Within transition-state theory on rev-vdW-DF2//r2SCAN+rVV10, the reaction N-H* + Ru(EtCp)2 → N-Ru(EtCp)* + EtCpH (Ru(EtCp)2 = bis(ethylcyclopentadienyl)ruthenium) at a full inhibitor layer of pinacolborane (bound by HBpin + H* → BC6H12O2* + H2; 1.7 per nm²) on NH2/NH-terminated amorphous Si3N4 (4.3 NH2/nm², 4.3 NH/nm²) (1.16 nm² cell, gas at 10 Pa) (remark: not checked against measurements; its edge-sharing tetrahedra may be unusually reactive; one patch of a glass that a learned potential made; the slab has a lower form; with estimated vibrations) is found to have an Arrhenius activation energy for reaction from the adsorbed state (250 °C) of 2.51 eV, a log10[k(250 °C)/s⁻¹] for the adsorbed precursor state reacting of -11.3, a log10 kr (reverse reaction, kr in s⁻¹) at 250 °C of 10.1, an Arrhenius activation energy for desorption of the gaseous product at 250 °C of 0.87 eV, a 250 °C desorption rate constant of the gaseous product, as log10(k/s⁻¹) of 10.0 and a log10 of the reactive sticking probability at 250 °C of -24.7.
Within rev-vdW-DF2//r2SCAN+rVV10, the reaction Si2Cl6 → Si2Cl5* + Cl* at a full inhibitor layer of aniline (bound by aniline → C6H6N* + ½ H2; 5.4 per nm²) on clean Cu(111) (1.48 nm² cell) (remark: not checked against measurements; a surface atom is drawn up, over an unknown barrier; from a constrained structure, not a true saddle; its electronic state is in doubt) is found to have a TS energy relative to separated reactants of 3.60 eV, an Ea from the adsorbed state of 3.93 eV and a shift of the transition-state energy by the inhibitor, inhibited less uninhibited surface, each at its best site of 3.34 eV.
The reaction Si-H* + MoCl5 → Si-Cl* + MoHCl4 at a full inhibitor layer of (dimethylamino)trimethylsilane (bound by SiMe3(NMe2) + H* → SiC3H9* + C2H7N; 3.4 per nm²) on Si(100)-(2×1):OH,H (one pair per dimer, OH confined to one side of the dimer row) (1.18 nm² cell) was studied in optB88-vdW//r2SCAN+rVV10 (remark: not checked against measurements; from a constrained structure, not a true saddle), where its TS energy relative to separated reactants equals 3.22 eV, its Ea from the adsorbed state equals 4.03 eV and its shift of the transition-state energy by the inhibitor, inhibited less uninhibited surface, each at its best site equals 3.64 eV.
Within transition-state theory on r2SCAN+rVV10, the reaction MoCl5 → MoCl4* + Cl* on hydroxylated (-111) surface of monoclinic HfO2 with terminal and bridging OH coverages of 2.3 and 2.3 nm⁻², respectively (1.31 nm² cell, gas at 10 Pa) (remark: this method missed its lab check on sticking probabilities; a higher saddle may lie on the way; an unconfirmed saddle; from a constrained structure, not a true saddle; includes a rearrangement of the surface; other bonds change too; the product can fall back, so it assumes a further step that takes 1 s; the saddle covers only part of the step; the saddle may be that of another motion) is found to have a log10(net TOF / s⁻¹) at 150 °C, without competing reactions of 4.2, a log10(net TOF / s⁻¹) at 250 °C, without competing reactions of 4.1, a log10(net TOF / s⁻¹) at 350 °C, without competing reactions of 3.8 and a log10(net TOF / s⁻¹) at 450 °C, without competing reactions of 3.3.
Within transition-state theory on r2SCAN+rVV10, Mo(CO)6 adsorbed on a full inhibitor layer of ethanethiol (bound by EtSH → C2H5S* + ½ H2; 5.0 per nm²), less one molecule per cell, on TiN (100), bare (1.78 nm² cell, gas at 10 Pa) (remark: not checked against measurements; with estimated vibrations) is found to have a common logarithm of the fraction of sites occupied by the intact molecule at equilibrium at 250 °C, disregarding reactions of -7.7.
Within transition-state theory on r2SCAN+rVV10, the reaction O-H* + RuCp2 → O-Ru(C5H5)* + CpH (RuCp2 = bis(cyclopentadienyl)ruthenium) on a-SiO2 in the dried state (surface concentration of free OH: 1.4/nm²) with Si sites that are strained and exposed (1.45 nm² cell, gas at 10 Pa) (remark: this method missed its lab check on sticking probabilities; one patch of a glass that a learned potential made; the slab has a lower form) is found to have a log10(net TOF / s⁻¹) at 150 °C, without competing reactions of -18.9, a log10(net TOF / s⁻¹) at 250 °C, without competing reactions of -14.5, a log10(net TOF / s⁻¹) at 350 °C, without competing reactions of -11.4 and a log10(net TOF / s⁻¹) at 450 °C, without competing reactions of -9.3.
Within optB88-vdW//r2SCAN+rVV10, the reaction O-H* + Ta(NMe2)5 → O-Ta(NMe2)4* + HNMe2 (Ta(NMe2)5 = pentakis(dimethylamido)tantalum) on Ru(0001) surface covered by disordered RuO2 with 3.8 OH/nm² (Ru native-oxide model) (1.57 nm² cell) (remark: not checked against measurements; its electronic state is in doubt; one patch of a glass that a learned potential made) is found to have an energy of the adsorbed products relative to the separated reactants of -2.86 eV, a reaction energy to the fully separated products, referenced to the separated reactants of -2.11 eV, an annealed-surface reaction energy, separated reactants to separated products of -2.55 eV and a by-product desorption energy of 0.74 eV.
Within transition-state theory on optB88-vdW//r2SCAN+rVV10, the reaction MoOCl4 → MoCl4* + O* on clean Ru(10-10) (0.92 nm² cell, gas at 10 Pa) (remark: r2SCAN+rVV10 missed its lab check on sticking probabilities; a bond of the adsorbed molecule is much longer than in the gas; a higher saddle may lie on the way; its electronic state is in doubt; r2SCAN+rVV10's magnetism here may be an artefact; with estimated vibrations) is found to have a log10[k(250 °C)/s⁻¹] for the adsorbed precursor state reacting of 7.2.
Within r2SCAN+rVV10, the reaction Si(NCO)4 → Si(NCO)3* + NCO* at a full inhibitor layer of butanethiol (bound by BuSH → C4H9S* + ½ H2; 5.9 per nm²), less one molecule per cell, on clean Mo(110) (1.54 nm² cell) (remark: not checked against measurements; the inhibitors move aside, over an unknown barrier; the top may be a constrained point on the way into the layer) is found to have a TS energy relative to separated reactants of 0.71 eV and a shift of the transition-state energy by the inhibitor, inhibited less uninhibited surface, each at its best site of 4.91 eV.
Within transition-state theory on ωB97M-V//r2SCAN+rVV10, the reaction O-H* + InCp → O-In* + CpH (InCp = (cyclopentadienyl)indium) at a full inhibitor layer of (dimethylamino)trimethylsilane (bound by SiMe3(NMe2) + H* → SiC3H9* + C2H7N; 2.7 per nm²), less one molecule per cell, on amorphous Al2O3 with 7.2 OH per nm² (1.11 nm² cell, gas at 10 Pa) (remark: not checked against measurements; one patch of a glass that a learned potential made; the slab has a lower form; with estimated vibrations) is found to have an Arrhenius activation energy for reaction from the adsorbed state (250 °C) of 0.91 eV, a log10[k(250 °C)/s⁻¹] for the adsorbed precursor state reacting of 3.6, a log10 kr (reverse reaction, kr in s⁻¹) at 250 °C of 0.7, an Arrhenius activation energy for desorption of the gaseous product at 250 °C of 0.56 eV, a 250 °C desorption rate constant of the gaseous product, as log10(k/s⁻¹) of 10.9 and a log10 of the reactive sticking probability at 250 °C of -4.0.
The reaction O-H* + MoO2Cl2 → O-MoO2Cl* + HCl at a full inhibitor layer of 3-hexyne (bound by hexyne + H* → C6H11*; 2.7 per nm²) on OH-terminated a-WO3 (4.1 OH/nm²) as a model for tungsten native oxide (1.46 nm² cell, gas at 10 Pa) was studied in transition-state theory on r2SCAN+rVV10 (remark: not checked against measurements; from a constrained structure, not a true saddle; one patch of a glass that a learned potential made; with estimated vibrations), where its Arrhenius activation energy for reaction from the adsorbed state (400 °C) equals 1.42 eV, its log10 of the pre-exponential factor for the reaction from the adsorbed state in s⁻¹ at 400 °C equals 11.8, its log10[k(400 °C)/s⁻¹] for the adsorbed precursor state reacting equals 1.2, its log10 kr (reverse reaction, kr in s⁻¹) at 400 °C equals 9.3 and its log10 of the reactive sticking probability at 400 °C equals -12.5.
Within ωB97M-V//r2SCAN+rVV10, the reaction C2H5O* + H2 → EtOH + H* at a full inhibitor layer of ethanol (bound by EtOH + OH* → C2H5O* + H2O; 3.4 per nm²) on amorphous MoO3 with 4.1 OH per nm² (a model of molybdenum's native oxide) (1.46 nm² cell) (remark: r2SCAN+rVV10 missed its lab check on layers' densities and losses; one patch of a glass that a learned potential made) is found to have an Ea from the adsorbed state of 1.77 eV, a TS energy relative to separated reactants of 1.58 eV, an energy of the adsorbed products relative to the separated reactants of 1.45 eV, a reaction energy to the fully separated products, referenced to the separated reactants of 1.84 eV and a by-product desorption energy of 0.38 eV.